Calculated properties

α-cristobalite SiO2(101) slab bearing 4.9 single silanols (≡Si-OH) per square nanometer of surface, band of the O-H stretch of weakly hydrogen-bonded OH bonded to Si (the higher in wavenumber of 2 such; 2 modes per cell) at the reacting site before the step O-H* + Ru(EtCp)(dmpd) → O-Ru(EtCp)* + Hdmpd (dmpd = 2,4-dimethylpentadienyl), cell area 1.6 nm² / r2SCAN+rVV10 (remark: such values missed their lab check in r2SCAN+rVV10; rough for a hydrogen-bonded group) / anharmonic frequency (Morse estimate): 3582 cm-1